Simulation summary

Task: estimate the binary-encounter-Bethe (BEB) theory on Hartree-Fock orbitals with an ωB97M-V threshold result for gaseous InMe(nPr) (name: methyl(propyl)indium) (remark: this method missed its lab check).
Answer: peak total electron-impact ionization cross section 15.8 Å²

Task: estimate the binary-encounter-Bethe (BEB) theory on G0W0 levels//ωB97X-D3(BJ) result for gaseous Al(nPr)Cl2 (name: dichloro(propyl)aluminium) (remark: this method missed its lab check).
Answer: peak total electron-impact ionization cross section 18.3 Å²

Q: What does binary-encounter-Bethe (BEB) theory on G0W0 levels//ωB97X-D3(BJ) give for gaseous RhMe(CO)4 (name: tetracarbonyl(methyl)rhodium) (remark: not checked against measurements)?
A: The peak total electron-impact ionization cross section is 21.2 Å² and the electron energy at the peak of the ionization cross section is 86 eV.

Task: estimate the binary-encounter-Bethe (BEB) theory on G0W0 levels//ωB97X-D3(BJ) result for gaseous Sn(dmamp)2 (name: bis(1-dimethylamino-2-methyl-2-propoxo)tin) (remark: this method missed its lab check).
Answer: peak total electron-impact ionization cross section 49.0 Å²